Calculated properties

At the ωB97M-V//r2SCAN+rVV10 level, H2O adsorbed on amorphous SiO2 with 4.1 Si-CH3 per nm² (coverage 0.69 per nm², intact) (remark: not checked against measurements; one small patch, and a learned potential made the glass) shows an adsorbate binding energy Eb (more negative = stronger binding) of -0.41 eV.

According to HSE06-D3//r2SCAN+rVV10, InMe3 adsorbed on Si(100)-(2×1), with one F on each dimer atom (associative (non-dissociative) adsorption at 0.85 nm⁻²) (remark: not checked against measurements; at best metastable, as a reacted form is lower in r2SCAN+rVV10) has an adsorbate binding energy Eb (more negative = stronger binding) of -0.47 eV.